Simulation summary

low-density non-crystalline InGaZnO₄ (mass density 5.53 g/cm³), O atom (bonded to 2 In and 1 Zn; 3.00 Å from the defect) at an O vacancy holding two H (charge 0; as two H on metals; the missing O was bonded to 2 In and 1 Zn; nearest metals In at 2.0 Å, Zn at 2.1 Å, In at 2.1 Å, Zn at 3.6 Å and Zn at 3.6 Å) by LAK on r2SCAN geometries (remark: such values missed their lab check; a learned potential made the glass) => oxygen-17 quadrupolar coupling C_Q 3.84 MHz